First-principles data

Crystal; Space group; Functional; Result
Ni3O4; Cmmm; Boltzmann equation in r2SCAN+U; "share of the lattice thermal conductivity that is tunnelling between modes at 300 K by the Boltzmann equation in r2SCAN+U 1.06 %; mean width of the phonons, as a share of their frequency, in r2SCAN+U at 300 K 1.1 %"
NiV2O6; P-1; Boltzmann equation in r2SCAN+U; "share of the lattice thermal conductivity that is tunnelling between modes at 300 K by the Boltzmann equation in r2SCAN+U 9.00 %; mean width of the phonons, as a share of their frequency, at 300 K by the Boltzmann equation in r2SCAN+U 1.70 %"
PtCrSbO6; P42nm; Boltzmann equation in r2SCAN+U; "share of the lattice thermal conductivity that is tunnelling between modes at 300 K by the Boltzmann equation in r2SCAN+U 0.73 %; mean width of the phonons, as a share of their frequency, at 300 K by the Boltzmann equation in r2SCAN+U 0.52 %"
MgNiAs2O7; P21/c; Boltzmann equation in r2SCAN+U; "share of the lattice thermal conductivity that is tunnelling between modes at 300 K by the Boltzmann equation in r2SCAN+U 18.10 %; mean width of the phonons, as a share of their frequency, at 300 K by the Boltzmann equation in r2SCAN+U 2.37 %"
VMoO5; P4/n; Boltzmann equation in r2SCAN+U+rVV10; "share of the lattice thermal conductivity that is tunnelling between modes at 300 K by the Boltzmann equation in r2SCAN+U 6.10 %; mean width of the phonons, as a share of their frequency, at 300 K by the Boltzmann equation in r2SCAN+U 1.79 %"
Bi2NiO6; P42/mnm; Boltzmann equation in r2SCAN+U; "share of the lattice thermal conductivity that is tunnelling between modes at 300 K by the Boltzmann equation in r2SCAN+U 2.53 %; mean width of the phonons, as a share of their frequency, at 300 K by the Boltzmann equation in r2SCAN+U 1.35 %"
CuTaO3; C2/m; Boltzmann equation in r2SCAN+U; "share of the lattice thermal conductivity that is tunnelling between modes at 300 K by the Boltzmann equation in r2SCAN+U 10.38 %; ratio of the best direction's lattice thermal conductivity to the worst's at 300 K by the Boltzmann equation in r2SCAN+U 2.82; lattice thermal conductivity in its worst direction at 300 K by the Boltzmann equation in r2SCAN+U 1.81 W/(m K); mean width of the phonons, as a share of their frequency, at 300 K by the Boltzmann equation in r2SCAN+U 2.95 %; mean lattice thermal conductivity at 300 K by the Boltzmann equation in r2SCAN+U 3.10 W/(m K)"
Cu4Mo5O17; P-1; Boltzmann equation in r2SCAN+U; "share of the lattice thermal conductivity that is tunnelling between modes at 300 K by the Boltzmann equation in r2SCAN+U 41.00 %; mean width of the phonons, as a share of their frequency, at 300 K by the Boltzmann equation in r2SCAN+U 5.50 %"
CuCrO4; Cmcm; Boltzmann equation in r2SCAN+U; "share of the lattice thermal conductivity that is tunnelling between modes at 300 K by the Boltzmann equation in r2SCAN+U 6.00 %; mean width of the phonons, as a share of their frequency, at 300 K by the Boltzmann equation in r2SCAN+U 2.60 %"
O1-NiO2; P-3m1; Boltzmann equation in r2SCAN+U+rVV10; "share of the lattice thermal conductivity that is tunnelling between modes at 300 K by the Boltzmann equation in r2SCAN+U 0.06 %; lattice thermal conductivity in its worst direction at 300 K by the Boltzmann equation in r2SCAN+U 5.38 W/(m K); ratio of the best direction's lattice thermal conductivity to the worst's at 300 K by the Boltzmann equation in r2SCAN+U 77.41; mean width of the phonons, as a share of their frequency, at 300 K by the Boltzmann equation in r2SCAN+U 0.17 %; mean lattice thermal conductivity in r2SCAN+U with dispersion forces at 300 K 279.40 W/(m K)"
Na2Mn3O7; P-1; Boltzmann equation in r2SCAN+U; "share of the lattice thermal conductivity that is tunnelling between modes at 300 K by the Boltzmann equation in r2SCAN+U 7.00 %; mean width of the phonons, as a share of their frequency, at 300 K by the Boltzmann equation in r2SCAN+U 1.40 %"
Cu2CdO4; I41/a; Boltzmann equation in r2SCAN+U; "share of the lattice thermal conductivity that is tunnelling between modes at 300 K by the Boltzmann equation in r2SCAN+U 3.93 %; ratio of the best direction's lattice thermal conductivity to the worst's at 300 K by the Boltzmann equation in r2SCAN+U 1.26; lattice thermal conductivity in its worst direction at 300 K by the Boltzmann equation in r2SCAN+U 8.50 W/(m K); mean width of the phonons, as a share of their frequency, at 300 K by the Boltzmann equation in r2SCAN+U 1.48 %; mean lattice thermal conductivity at 300 K by the Boltzmann equation in r2SCAN+U 9.24 W/(m K)"